Calculated properties

At the transition-state theory with Eckart tunneling on r2SCAN-D4//ωB97X-D3(BJ) level, the gas-phase reaction Rh(C2H5C5H4)(CO)2 + CH3OH → Rh(CH3O)(CO)2 + C2H5C5H5 (EtCpH: 1-ethylcyclopentadiene) (remark: the same calculation in ωB97M-V missed its lab check on rates) shows a decadic logarithm of the reaction rate constant in cm³ per molecule per second at 100 °C in the high-pressure limit of -30.9, a decadic logarithm of the reaction rate constant in cm³ per molecule per second at 200 °C in the high-pressure limit of -26.0, a decadic logarithm of the reaction rate constant in cm³ per molecule per second at 300 °C in the high-pressure limit of -22.8 and a decadic logarithm of the reaction rate constant in cm³ per molecule per second at 400 °C in the high-pressure limit of -20.9. At the HSE06-D3(BJ)//r2SCAN+rVV10 level, the reaction Sn* + 4 F* + 2 NMe3(g) → Sn vacancy + SnF4(NMe3)2(g) at a top Sn atom (originally bonded to 6 F) on SnF4(001) (1.65 nm² cell) (remark: not checked against measurements) shows an overall reaction energy per atom removed of 1.37 eV. According to harmonic transition-state theory on optB88-vdW//rev-vdW-DF2, the reaction SiH3Cl* → SiH3* + Cl* on Si-terminated tetragonal WSi2(112) precovered with 4.8 CH3 per nm² (supercell area of 1.24 nm²) (remark: the same calculation in rev-vdW-DF2 missed its lab check on clean surfaces' barriers; the barrier may be too high, as the path starts above the reactants' lowest state; the surface itself rearranges; the layer rearranges into a higher form than its reference, and a lower one may exist; DFT didn't follow the whole path) has a log10 of the forward rate constant in s⁻¹ at 200 °C of -4.5, a log10 of the forward rate constant in s⁻¹ at 300 °C of -1.7, a log10 of the forward rate constant in s⁻¹ at 400 °C of 0.3, a log10 of the reverse rate coefficient in s⁻¹ per surface site at 300 °C, for unit coverages of the reacting species of 3.1 and a log10 of the unblocked reaction probability per gas-surface encounter at 300 °C (no blocking by the layer) of -14.7. At the DFT-r2SCAN level, the La–La complex (La_Ca–La_Ca) in fluorite CaF2 (lowest-energy structure taken separately for each charge) (remark: the pair may not be bound; not checked against measurements) shows a double donor level (+2/+1) above Ev of 6.37 eV, a pressure coefficient of the (+2/+1) charge transition level with respect to the valence band edge of -12 meV/GPa and a pressure coefficient of the energy separation from the (+2/+1) level up to the CBM of 79 meV/GPa. At the DFT-HSE06 level, a Si dangling bond (backed by two Si and one O) with added O near the interface of HfO2/SiO2 on Si(001) (0.6 Å into the Si from interface 1, the upper (001) face of Si against SiO2) (remark: one site in one model; a lower structure may be missing; the passivant also bonds to other atoms; the defect moves or rebonds away from this site; this method missed its lab check) shows a Fermi energy relative to the Si VBM at which charge states +1 and -1 are equally stable of 0.89 eV. According to DD-PBE0 on HSE06 geometries, a Pt interstitial defect (Pt_i) in sapphire (Al2O3) (charge -1, spin 1/2, about C1 symmetry, nucleus: O with 3 Al at 1.77 to 1.95 Å, 2.68 Å from the atom with the most spin) (remark: this charge is never the stable one) has a ¹⁷O hyperfine coupling (Axx + Ayy + Azz)/3 of -41.1 MHz, a ¹⁷O anisotropic HFCC A_aniso (A∥ = A_iso + 2A_aniso) of -3.17 MHz, a CQ(¹⁷O) of 1.79 MHz and a net unpaired spin inside the atomic Voronoi polyhedron of 0.022 electrons. According to DFT-r2SCAN, an O atom (bonded to 3 Ga; 3.67 Å from the defect) at an O vacancy (charge +2; the missing O was bonded to 3 Ga; nearest metals Ga at 1.7 Å, Ga at 1.9 Å, Ga at 2.5 Å, Ga at 3.3 Å and Zn at 3.3 Å) in amorphous Ga-Zn-O with Ga:Zn = 2:1 (remark: such values missed their lab check; a learned potential made the glass; includes a lasting rearrangement of the glass) has a C_Q(¹⁷O) of 3.73 MHz and an EFG asymmetry parameter η of 0.16. According to TASK on r2SCAN+rVV10 geometries, a shorted capacitor of wurtzite Al0.67Sc0.33N (0001) on Mo(110) and under Ru(0001) (8 cation planes thick, ordered alloy with zigzag chains of the rarer cation, bcc Mo and hcp Ru strained to fit the film, abrupt single-domain model, polarized away from the top interface) (remark: not checked against measurements) has an out-of-plane electric field in the film (negative when opposite to the polarization) of -1.4 MV/cm.